First-principles data

formula, symmetry, method, result
triclinic Cs2As2O5, #1, r²SCAN, nearest neighbours (As–O) 1.66 Å; nearest neighbours (Cs–O) 2.95 Å
tetragonal Ca12Al14O33, #82, r²SCAN, nearest neighbours (Al–O) 1.72 Å; nearest neighbours (Ca–O) 2.13 Å
monoclinic FrY(CO3)2, #15, r²SCAN, nearest neighbours (C–O) 1.27 Å; nearest neighbours (Y–O) 2.32 Å; nearest neighbours (Fr–O) 3.04 Å
tetragonal BaSrCu2O4, #123, r²SCAN, nearest neighbours (Cu–O) 1.97 Å; nearest neighbours (Sr–O) 2.60 Å; nearest neighbours (Ba–O) 2.76 Å
Mg3Ni2PdIn3, P-62m, r²SCAN, nearest neighbours (Mg–Pd) 2.64 Å; nearest neighbours (Mg–Ni) 2.73 Å; nearest neighbours (Ni–In) 2.82 Å
rhombohedral Ca2Ir3Zn, #166, r²SCAN, nearest neighbours (Ir–Zn) 2.63 Å; nearest neighbours (Ca–Ir) 3.10 Å
CuNiTe3, Cmc21, r²SCAN, nearest neighbours (Ni–Te) 2.62 Å; nearest neighbours (Cu–Te) 2.66 Å
K2CrH5, P4/mmm, r²SCAN, nearest neighbours (Cr–H) 1.73 Å; nearest neighbours (K–H) 2.79 Å
tetragonal BaAu4Al4, #137, r²SCAN, nearest neighbours (Au–Al) 2.57 Å; nearest neighbours (Ba–Au) 3.40 Å
triclinic Ca5(AsO4)3F, #2, r²SCAN, nearest neighbours (As–O) 1.68 Å; nearest neighbours (Ca–F) 2.30 Å; nearest neighbours (Ca–O) 2.30 Å
triclinic C6H7BrO4, #2, r2SCAN+rVV10, nearest neighbours (H–O) 1.01 Å; nearest neighbours (C–H) 1.09 Å; nearest neighbours (C–O) 1.19 Å; nearest neighbours (C–C) 1.50 Å; nearest neighbours (C–Br) 1.96 Å
monoclinic Sr2PdCu2, #15, r²SCAN, nearest neighbours (Pd–Cu) 2.61 Å; nearest neighbours (Sr–Cu) 3.04 Å
trigonal Cu3P, #164, r²SCAN, nearest neighbours (Cu–P) 2.30 Å
CeSi5, Immm, r²SCAN, nearest neighbours (Si–Si) 2.36 Å; nearest neighbours (Ce–Si) 3.02 Å
CaIrSn, P-62m, r²SCAN, nearest neighbours (Ir–Sn) 2.74 Å; nearest neighbours (Ca–Ir) 2.97 Å
Ba5Pb2I2, Cmce, r2SCAN+rVV10, nearest neighbours (Ba–Pb) 3.42 Å; nearest neighbours (Ba–I) 3.56 Å